Relaxed structures from a DFT study of the gas-phase oxidative addition Ru(dmbd)(CO)2 + PH3 → RuH(dmbd)(PH2)(CO)2; dmbd: 2,3-dimethylbutadiene

They can include metastable forms and fragments. Learned potentials proposed many of the starting structures.

A free molecule (8 C, 13 H, 2 O, 1 P and 1 Ru atoms, singlet), relaxed in ωB97X-D3(BJ):
25
pbc="F F F"
Ru 0.829 0.291 0.562
C 0.431 -1.723 -0.374
H 1.087 -1.715 -1.246
H 0.487 -2.627 0.238
C -0.761 -0.975 -0.326
C -1.966 -1.474 0.435
H -2.481 -0.684 0.996
H -2.691 -1.919 -0.267
H -1.665 -2.257 1.145
C -0.76 0.323 -0.995
C 0.431 0.76 -1.603
H 0.47 1.795 -1.952
H 1.096 0.069 -2.124
C -1.977 1.217 -0.973
H -2.632 0.942 -1.817
H -2.567 1.131 -0.052
H -1.685 2.268 -1.105
C 1.62 -0.493 2.086
O 2.101 -1.013 2.983
C -0.364 1.303 1.659
O -1.012 1.945 2.346
H 1.601 1.67 0.744
P 3.064 -0.032 -0.413
H 3.903 -0.111 0.731
H 3.442 1.309 -0.678

The reactants' complex (8 C, 13 H, 2 O, 1 P and 1 Ru atoms, singlet), relaxed in ωB97X-D3(BJ):
25
pbc="F F F"
Ru 0.138 0.118 0.931
C 1.482 0.582 -0.708
H 2.523 0.243 -0.698
H 1.371 1.627 -1.015
C 0.509 -0.393 -1.146
C 0.93 -1.745 -1.667
H 1.935 -1.999 -1.298
H 0.242 -2.547 -1.369
H 0.976 -1.724 -2.769
C -0.862 -0.015 -0.991
C -1.092 1.293 -0.418
H -2.132 1.528 -0.171
H -0.532 2.153 -0.801
C -2.008 -0.934 -1.335
H -1.777 -1.99 -1.142
H -2.264 -0.83 -2.404
H -2.901 -0.665 -0.753
C 1.312 -1.172 1.698
O 2.042 -1.945 2.129
C -1.34 -0.44 1.997
O -2.252 -0.76 2.615
P 0.776 1.958 2.089
H -0.054 2.548 3.068
H 1.008 3.12 1.322
H 1.972 1.99 2.838

An intermediate (8 C, 13 H, 2 O, 1 P and 1 Ru atoms, singlet), relaxed in ωB97X-D3(BJ):
25
pbc="F F F"
Ru -0.079 0.426 1.039
C 1.063 1.695 -0.224
H 2.102 1.925 0.035
H 0.491 2.581 -0.516
C 0.848 0.45 -0.938
C 1.993 -0.412 -1.408
H 2.912 -0.154 -0.863
H 1.799 -1.484 -1.267
H 2.183 -0.239 -2.481
C -0.518 0.082 -1.105
C -1.5 0.961 -0.512
H -2.527 0.579 -0.493
H -1.441 2.038 -0.693
C -0.921 -1.205 -1.776
H -0.228 -2.031 -1.573
H -0.952 -1.043 -2.867
H -1.929 -1.512 -1.461
C 1.469 -0.111 2.018
O 2.424 -0.409 2.575
C -0.652 1.8 2.233
O -0.973 2.695 2.869
P -0.941 -1.913 1.419
H -1.303 -0.467 1.918
H -0.968 -2.244 2.797
H -2.351 -2.01 1.274
